Al substitution for Ta at the (11-22) TB in WC-type TaN, 1 solute atom per 0.84 nm²; RPBE (remark: not checked against measurements; the solute relaxes over 1 Å off that site); E_seg at the most stable segregation site, relative to a substitutional site in bulk TaN (negative if bound) -1.58 eV